Computed values

Crystal & Space group & Case & Functional & Remark & Result & measured \\
\hline
cubic CaTiO$_3$ & - & - & r2SCAN & - & lattice constant a 3.852 Å; density 3.949 g/cm³; mean distance to the nearest neighbour 2.086 Å & a = 3.897 Å (cubic perovskite, high-temperature phase, above about 1400 C); CaTiO3 (orthorhombic phase II, Pnma): density 4.1 g/cm³ (298 K) \\
cubic SrTiO3 & Pm-3m & +2% biaxial strain in the (001) plane & PET-OMAD-S (machine-learned potential) & - & energy relative to the unstrained cell 10.18 meV/atom; mean in-plane stress, positive in tension 6.681 GPa & - \\
TaWMoN$_3$ & R3 & - & PBEsol & - & energy of formation -0.7 eV per atom & - \\
Al$_3$B$_5$N$_8$ & Pm & at 2 GPa & LDA & - & calculated smallest direct gap 2.007 eV & - \\
Tl6Sb5Bi & P-4m2 & -2% uniaxial strain along [100] & PBE & - & lattice constant c 20.70 Å; density 7.143 g/cm³; mean distance to the nearest neighbour 2.944 Å; shortest distance from Tl to its first shell of neighbours 2.934 Å; longest distance from Tl to its first shell of neighbours 3.010 Å; mean transverse strain 0.684 % & - \\
ordered Sn$_{0.5}$Ge$_{0.5}$O$_2$ & Cmmm & +3% biaxial strain in the (010) plane, other dimensions held & rigid-ion Morse (force field) & - & lowest optical phonon at the zone centre (negative if imaginary) 117.7 cm⁻¹ & - \\
HfZrCo$_6$B & P4mm & -1.2% biaxial strain in the (100) plane & PBE & - & volume 12 Å³ per atom & - \\
ordered RbBr$_{0.5}$I$_{0.5}$ & P4/mmm & - & PBE & - & volume 41 Å³ per atom & - \\
TiNbN$_2$ & P4/mmm & +2.4% biaxial strain in the (110) plane, other dimensions held & CHGNet 0.3.0 (machine-learned potential) & - & energy relative to the unstrained cell 16.81 meV/atom; mean in-plane stress, positive in tension 10.35 GPa & - \\
ordered Sr$_{0.5}$Ca$_{0.5}$S & P4/mmm & - & r2SCAN & - & elastic constant C13 21.04 GPa; elastic constant C33 127.1 GPa; elastic constant C44 30.99 GPa; Poisson's ratio (Hill average) 0.222; longitudinal speed of sound in a polycrystal 5.862 km/s; transverse speed of sound in a polycrystal 3.503 km/s & - \\
SrRu$_2$GeO$_6$ & P4/mmm & at 2 GPa & r2SCAN & doubtful & density of states within about 0.2 eV of the Fermi level 0.239 states/eV per atom; largest spin moment on one atom 1.029 μB & - \\
ordered Mg$_{0.625}$Cd$_{0.375}$S & Cmm2 & - & TPSS & doubtful: it includes the strain energy of another functional's geometry & energy relative to the P-4 order 1.767 meV/atom & - \\